First-principles data

amorphous Al2O3 with 7.2 OH/nm², reaction O-H* + Ru(acac)2(CO)2 → O-Ru(acac)(CO)2* + Hacac (Ru(acac)2(CO)2 = bis(acetylacetonato)dicarbonylruthenium), 2.22 nm² of surface per supercell; r²SCAN+rVV10 (remark: one patch of a glass that a learned potential made; the slab has a lower form); bond distance of the new Ru-O bond in the final state: 1.96 angstrom
H/O/TiN(111) with a full O layer on the next-layer N sites and an H:O ratio of 1:3, H sitting on O, reaction Ru(C6H6)(chd) → Ru(C6H6)* + chd (Ru(C6H6)(chd) = (benzene)(1,3-cyclohexadiene)ruthenium), 0.93 nm² of surface per supercell; r²SCAN+rVV10; bond distance of the new Ru-O bond in the final state: 2.13 angstrom
amorphous HfO2 with 6.7 OH per nm², reaction O-H* + Ru(acac)3 → O-Ru(acac)2* + Hacac (Ru(acac)3 = tris(acetylacetonato)ruthenium), 2.39 nm² cell; r²SCAN+rVV10 (remark: one patch of a glass that a learned potential made); bond distance of the new Ru-O bond in the final state: 2.00 angstrom